DFT results

Formula; Space group; System; Functional; Remark; Result
a single Cu adatom on two layers of pseudomorphic Pd on Ru(0001); -; -; transition-state theory on RPBE with r²SCAN+rVV10's prefactor; "not checked against measurements; the added element's arrangement is assumed; only a scale, as the barrier is under 3 kT"; "hopping rate per path in the easiest direction at 100 °C 1.3e+11 s⁻¹; hopping rate per path in the easiest direction at 250 °C 2.9e+11 s⁻¹; hopping rate per path in the easiest direction at 400 °C 4.5e+11 s⁻¹"
an adatom of P on free-standing monolayer 2H-MoS2; -; -; rev-vdW-DF2; "the same atoms are lower as another defect; not checked against measurements"; binding energy of the free neutral atom to the sheet (positive if bound) 0.93 eV
clean tungsten (110) surface; -; "HfCl4 adsorbed on a full inhibitor layer of (dimethylamino)trimethylsilane (bound by SiMe3(NMe2) → SiC5H14N* + ½ H2; 2.0 per nm²), cell footprint 1.48 nm²"; rev-vdW-DF2//r²SCAN+rVV10; "not checked against measurements; it binds more strongly between the inhibitors"; energy of molecular adsorption, with negative values meaning bound -0.33 eV
an isolated pair of neutral Ca and Sn atoms; -; lowest electronic state found, relative to the separate atoms; scalar-relativistic PBE0; not checked against measurements; "pair interaction energy at an interatomic distance of 0.6 Å 1013.1 eV; pair interaction energy at an interatomic distance of 0.7 Å 592.0 eV; pair interaction energy at an interatomic distance of 0.8 Å 365.3 eV; pair interaction energy at an interatomic distance of 0.9 Å 237.8 eV; pair interaction energy at an interatomic distance of 1 Å 160.5 eV; pair interaction energy at an interatomic distance of 1.1 Å 110.4 eV"
B-O5Ta2; C2/c, #15; Ta-site In; DD-RSH-CAM; -; "closest indium–oxygen distance, charge state 0 2.00 angstrom; off-center displacement of In (charge state 0) 0.28 angstrom; closest indium–oxygen distance, charge state -1 2.06 angstrom; off-center displacement of In (charge state -1) 0.14 angstrom; closest indium–oxygen distance, charge state -2 2.03 angstrom; off-center displacement of In (charge state -2) 0.05 angstrom"
a-InGaZnO4 at a low density of 4.75 g/cm³; -; O atom (neighbours Ga at 1.82 Å (which has 4 O), In at 2.08 Å (5 O), In at 2.18 Å (5 O)), quenched, defect-free, sample ID 1; HSE06 ΔSCF on r²SCAN geometries; "not checked against measurements; a learned potential made the glass"; ΔBE(O 1s) relative to the O mean in the defect-free film 0.20 eV
bcc Ca; -; r2SCAN-relaxed structure; PBEsol + Boltzmann transport with a constant mean free path; "the same calculation in r2SCAN missed its lab check; the lattice has imaginary phonons at 295 K in one or more functionals"; ordinary Hall coefficient for ωcτ ≪ 1 at 295 K (RH < 0 for electrons) -0.957 ×10⁻¹⁰ m³/C
TaO(OH)2–OTaO(OH)2 + H3O⁺(aq) (Ta–O acid hydrolysis, Ta2O5 cluster model); -; no further explicit waters, etchant at 1 mol/L, hydrolysis; ωB97M-V/SMD//B3LYP-D4; "this method missed its lab check; includes the metal's uptake of water; the metal may hold too few waters; with so few waters the separated reactants lie too high, so the etchant seems too reactive; forms with a further bridge, which can be much lower, were left out"; "reactant-complex free energy at 25 °C, referenced to the free reactants -70.0 kJ/mol; relative Gibbs free energy of the Ta–O cleavage TS at 25 °C (separated reactants = 0) -10.6 kJ/mol; Gibbs free energy of the product complex relative to the separated reactants at 25 °C -16.9 kJ/mol"
near-interface Cu_In after H addition in a stack of amorphous Al2O3 on (001)-oriented bixbyite In2O3; -; at a depth of 3.7 Å from interface 1 in bixbyite In2O3; HSE06; one site in one model; "integrated spin density in charge state 0 1 μ_B; maximum on-site spin moment from Hirshfeld partitioning, on Cu, charge state 0 0.72 μ_B"
rutile-structured TiO2 with 2 aluminum substituted for titanium and 1 missing oxygen atom per 8 formula units; -; lowest-energy configuration found, (101) film under +1% biaxial strain, space group P1, ideal rutile axes, single domain, 0 K, constant strain; PBEsol; "the same calculation in r2SCAN+rVV10 missed its lab check; undoped rutile TiO2 comes out much too soft"; "average static permittivity ⟨εs⟩ 47.2; out-of-plane static κ 69.5; static dielectric constant ε0 in the a direction 28.2; b-axis static dielectric constant 28.8; static permittivity parallel to the c axis 84.5"
O vacancy decorated with 2 H atoms near the amorphous Al2O3/amorphous InGaZnO4 interface; -; z = 1.4 Å into amorphous Al2O3, with z = 0 at interface 2; r2SCAN; "one site in one model; a nearby site is lower; a lower state of another sort isn't counted; a lower structure may be missing; the passivant doesn't stay bonded at the defect; includes a wider rearrangement of the stack; an unsure charge correction; not checked against measurements"; passivation reaction energy at the midgap Fermi level of amorphous InGaZnO4, chemical potential set by H2 molecules (negative if exothermic) -2.45 eV
AlRu; Pm-3m, #221; Ru-site In; r2SCAN; -; "relaxation volume in a 216-site supercell 8.0 Å3; minimum interatomic distance between the defect atom and Al 2.77 angstrom; QTAIM charge of the In defect atom -0.30 e"
CH3CH on the Sc/Si-terminated ScSi(010) surface (c < a < b setting); -; -; rev-vdW-DF2; -; "shortest adsorbate-to-substrate C–Si bond distance 1.95 angstrom; shortest adsorbate-to-substrate C–Sc bond distance 2.42 angstrom; d_max(C-H) within the adsorbate 1.12 angstrom; C–C bond length in the adsorbate 1.53 angstrom"
β-Si3N4(0001) with 6.0 NH2/nm² and 6.0 NH/nm²; -; band of the free N-H stretch of weakly hydrogen-bonded NH2 bonded to Hf and Si (one mode per cell) at the reacting site before the step N-HfCl3* + NH3 → N-HfCl2(NH2)* + HCl (earlier: HfCl4 binds at N-H and loses Cl as HCl), cell covering 1.5 square nanometres; r²SCAN+rVV10; "such values missed their lab check in r2SCAN+rVV10; rough for a hydrogen-bonded group"; fundamental frequency in the Morse oscillator model 3312 cm-1
Co-decorated Σ5 (210)[001] symmetric tilt GB in face-centred cubic Rh; -; taking the place of rhodium atoms, 6.19 solute atoms per square nanometre; LDA + Landauer transport; "the same calculation in r2SCAN missed its lab check on pure metals' clean boundaries; what a magnetic solute adds depends strongly on the functional; may not be converged"; "ΔγGB (specific resistance change from the clean GB) 0.14 fΩ m²; area-specific resistance 0.457 fΩ m²; mean electron reflection probability 51.7 %; area-normalized Landauer conductance 1.133 ×10¹⁵ S/m²"
gas-phase reaction HfCpCl3 + cyclo[NHSiH2NHSiH2] → Hf(NHSiH2NHSiH2Cl)CpCl2; -; "second reactant: a molecular model of a silazane ring of two Si; surface modeled: silicon nitride"; PBE0-D3(BJ)//ωB97X-D3(BJ); "not checked against measurements; the new group bends back onto the metal, which a surface may not allow; a structure keeps a stray imaginary mode"; enthalpy change of the reaction at 298 K -82.6 kJ/mol